Compound & Space group & System & Method & Remark & Y 3d BE shift referenced to the yttrium-on-zirconium defect with charge -1 [eV] & Initial-state term of ΔE$_B$(Y 3d) (reference: Y on the Zr site, defect charge -1) [eV] & Y 3d XPS shift due to final-state effects (referenced to yttrium substituting for zirconium in the -1 charge state) [eV] \\
\hline
ZrSiO$_4$ (zirconium(IV) silicate) & I4$_1$/amd & H–Y defect pair ($\mathrm{H_{i}}$–$\mathrm{Y_{Zr}}$), charge 0, atom: Y with 8 O at 2.20 to 2.52 Å, part of the defect & r2SCAN ΔSCF & such values missed their lab check, which had only other elements & 0.48 & 0.47 & 0.01 \\